Simulation summary

| formula | space group | case | theory | remark | result |
|---|---|---|---|---|---|
| LiTiSi2O6 pyroxene | - | neutral missing oxygen atom (v_O), O-rich | r2SCAN meta-GGA | - | formation energy 5.7 eV |
| Mg4Te3Se | No. 215 | - | r²SCAN+rVV10 | - | bulk modulus B0 41 GPa |
| Sc3Mg3In2 | No. 123 | - | r²SCAN+rVV10 | - | mean surface energy of the equilibrium morphology 1.095 J/m^2; particle flatness (Wulff model) 1.26; Wulff shape elongation 1; sphericity of the equilibrium crystal shape 0.92; formation energy ΔEf for a 5 nm crystallite -0.102 eV/atom |
| Ruddlesden-Popper Ba2ZrO4 | - | potassium replacing barium (K_Ba) | the study of a defect (r²SCAN, against HSE06's band edges, with one trapped carrier's self-interaction removed) | - | impurity formation energy for a Fermi level at the center of the band gap -0.46 eV |
| Mg2In2S5 | No. 164 | - | G0W0@r²SCAN | - | calculated QP gap at the G0W0 level 2.61 eV |
| TlBi16Mg7O48 | No. 69 | - | GGA-PBEsol | - | net magnetization 0.0 μ_B/atom |
| Hf6N5 | No. 12 | (131) face | the study of adsorption in HSE06+D4 (starting from r²SCAN's structures) | - | energy change on hydrogen adsorption using the HSE06 hybrid functional with Grimme's D4 dispersion -0.47 eV |
| LiGeSbTe3 | P3m1 | - | r²SCANh | - | heat of formation -0.3 eV/atom |
| Na2BrCl | No. 123 | - | r2SCAN meta-GGA | - | average volume per atom 24 Å³/atom |
| Ni3O2(BO3) | No. 55 | - | HSE06 hybrid DFT | the magnetic order is undecided | maximum local magnetic moment 1.72 μB; saturation magnetic polarisation Js 0.43 T; ferromagnetic stabilization energy relative to the lowest competing magnetic order -4 meV per magnetic atom |
| TaVB4 | P6/mmm | - | r²SCAN+rVV10 | - | shear modulus of elasticity 229 GPa; Young's modulus (Y) 541 GPa |
| Ta2Cr3Si | No. 194 | - | GGA-PBEsol | - | bulk modulus B0 257 GPa |
| CaMg2Ga4 | No. 139 | - | r2SCAN meta-GGA | - | heat of formation -0.3 eV/atom |
| PbBiNi2O6 | No. 146 | - | r²SCAN+U | - | average volume per atom 12 Å³/atom |
| Cu3AsTe4 | I-42m | - | GGA-PBEsol | - | net magnetization 0.0 μ_B/atom |
| HgSnAs2 | No. 122 | - | r²SCAN+rVV10 | - | Wulff shape elongation 1.03; particle flatness (Wulff model) 1; fraction of the Wulff shape covered by the predominant {hkl} family 42 %; mean surface energy of the equilibrium morphology 0.574 J/m^2; formation energy ΔEf for a 5 nm crystallite 0.091 eV/atom; sphericity of the equilibrium crystal shape 0.96 |
| BaAu2SnSe4 | No. 23 | - | HSE06 hybrid DFT | - | net magnetization 0.0 μ_B/atom |
| Na2ZnS2 | Ibam | - | r2SCAN meta-GGA | - | heat of formation -1.2 eV/atom |
| Sc2Se2S | C2/m | - | HSE06 hybrid DFT | - | calculated smallest direct gap 2.37 eV |
| PbGa2Te2Se2 | No. 66 | - | HSEsol | - | calculated smallest direct gap 1.92 eV; calculated density 6.34 g/cm3; E_compound − E_competing phases 28 meV atom⁻¹ |
| K2AuBi | Cmcm | - | r2SCAN meta-GGA | - | average volume per atom 35 Å³/atom |
| Sb3AsTe6 | No. 8 | - | r²SCAN+D4 | - | calculated density 6.25 g/cm3; E_compound − E_competing phases 8 meV atom⁻¹ |
| GdNi9In2 | No. 127 | (001) face | RPBE | - | H adsorption energy (RPBE) -0.339 eV; *CO adsorption energy ΔE from RPBE -1.40 eV; difference in adsorption energy (H minus CO) calculated with the RPBE functional 1.06 eV |
| MgHfIr2 | No. 225 | (331) face | GGA-PBEsol | - | work function Φ 4.2 eV |
| Sc4Ni3Ru | No. 123 | (103) face, spin polarisation off | r2SCAN meta-GGA | - | surface energy γ 1.7 J/m^2 |
| Pr3Ni6Ga2 | No. 229 | - | r2SCAN meta-GGA | 4f moments left out | net magnetization 0.0 μ_B/atom |
| Mn5Ga3 | No. 65 | - | r2SCAN meta-GGA | - | calculated density 7.10 g/cm3; E_compound − E_competing phases 25 meV atom⁻¹; atomisation energy per atom 3.26 eV/atom; DOS(EF) 0.58 per eV per atom |
| Li4Ag4Au | No. 139 | - | r2SCAN meta-GGA | - | heat of formation -0.2 eV/atom |
| SiSe | No. 62 | - | r²SCAN+rVV10 | - | heat of formation 0.0 eV/atom |
| BaSiO3 | No. 2 | - | r2SCAN meta-GGA | - | bulk modulus B0 66 GPa |
| TiGeO4 | Cmmm | Pt on Ti's site | r²SCAN, against HSE06's band edges | - | donor depth below Ec 2.09 eV; trap depth of the deepest defect level, relative to the nearest band edge 0.80 eV |
| Y2ScNi | No. 62 | - | GGA-PBEsol | - | shear modulus of elasticity 22 GPa; Young's modulus (Y) 60 GPa |